MnTi(BO3)2 [R-3]; r2SCAN+U; electron eff. mass (ab plane): 13 m_e; electron effective mass along c: 18 m_e
Rb3Li2PdF9 [P-3m1]; r2SCAN; electron eff. mass (ab plane): 4.2 m_e; electron effective mass along c: 37 m_e
Rb2Na2P2Se6 [C2/m]; r2SCAN+rVV10; electron effective mass m_e* along the b direction: 0.61 m_e; CB effective mass m_e* at 3° from the a* direction: 0.62 m_e; m_e* at 3° from c: 2.5 m_e
C6H7N3O [C2/c]; r2SCAN+rVV10; electron effective mass m_e* along the b direction: 1.9 m_e; electron effective mass m_e* at 24° to [10−1]: 3.8 m_e; electron effective mass m_e* at 5° to [101]: 9.7 m_e
YSbO4 [#2]; r2SCAN; CB effective mass m_e* at 2° from the a* direction: 0.49 m_e; electron effective mass m* along a direction tilted 3° from the reciprocal axis b*: 0.56 m_e; m_e* at 3° from c: 0.66 m_e
KAgPuS3 [#63]; r2SCAN+rVV10; effective mass of electrons along the crystallographic a axis: 3.5 m_e; electron effective mass along c: 7.3 m_e
SrPb3F8 [#139]; r2SCAN; electron eff. mass (ab plane): 3.3 m_e; electron effective mass along c: 0.85 m_e
Ra2NiN2 [I4/mmm]; r2SCAN; electron eff. mass (ab plane): 0.51 m_e; electron effective mass along c: 0.69 m_e